Q: What does DFT-r2SCAN give for Mn3SiN (Cmcm)?
A: The states at the Fermi level is 0.47 per eV per atom.

Q: What does DFT-r2SCAN give for hexagonal Laves phase ZrV2?
A: The magnetisation is 0.23 T and the spin polarisation at Fermi level is -16 %.

Task: estimate the DFT-HSE06 result for CeBiFe2O6 (Pc).
Answer: sizes of the largest moments within atomic spheres (Fe) 3.97 μB and sizes of the largest moments within atomic spheres (Ce) 0.93 μB

Task: estimate the r2SCAN+rVV10 result for BaLaRh2Sb2 (P-3m1).
Answer: sizes of spin moments (with spin-orbit coupling, Rh) 0.23 μB

Task: estimate the r2SCAN+U result for Ag3UBr2F6 (C2/m).
Answer: net magnetic moment 0.08 μB/atom

Task: estimate the r2SCAN+U+rVV10 result for CsNaVCl6 (C2).
Answer: energy above hull 76 meV/atom and density 2.42 g/cm³

Task: estimate the DFT-r2SCAN result for KNaPuF6 (P-31c).
Answer: net magnetic moment 0.44 μB/atom

Q: What does DFT-HSE06 give for Nb2WTe4Se2 (R3m)?
A: The calculated band gap is 0.00 eV.

Task: estimate the DFT-r2SCAN result for Ti2ZnB2 (Cmmm).
Answer: interband ε2 (0.5 eV) 26, interband ε2 (0.75 eV) 25, interband ε2 (1 eV) 23, interband ε2 (1.25 eV) 23, interband ε2 (1.5 eV) 21 and interband ε2 (2 eV) 18

Q: What does r2SCAN+rVV10 give for RbCeNiSe3 (Cmcm)?
A: The electrons per atom (filled shells, Rb 4p) is 6.0, the band centre from the valence band top (filled shells, Rb 4p) is -10.96 eV, the electrons per atom (filled shells, Ce 5d) is 2.2, the electrons per atom (filled shells, Ce 4f) is 1.1, the band centre from the valence band top (filled shells, Ce 4f) is -0.77 eV and the electrons per atom (filled shells, Ni 3d) is 8.6.

Q: What does DFT-r2SCAN give for MnAu6Al (I4/mmm)?
A: The plasma frequency is 6.84 eV, the rms Fermi velocity is 10.3 ×10⁵ m/s, the resistivity times mean free path is 11.3 ×10⁻¹⁶ Ω m², the lowest plasma frequency is 6.29 eV, the highest plasma frequency is 7.09 eV and the resistivity times mean free path along best axis is 10.5 ×10⁻¹⁶ Ω m².

Task: estimate the r2SCAN+rVV10 result for Tl4AsI7 (C2/m).
Answer: calculated least direct gap 0.40 eV and calculated band gap with spin-orbit coupling 0.24 eV